Calculated properties

r2SCAN-D4//ωB97X-D3(BJ) run on gas-phase bond fission of AuI2 yielding AuI + I (remark: not checked against measurements) finished: ΔE_diss(0 K) = 2.33 eV
PBE0-D3(BJ)//ωB97X-D3(BJ) run on gas-phase bond fission of CoClBr2 yielding CoBr2 + Cl (remark: not checked against measurements) finished: ΔE_diss(0 K) = 2.00 eV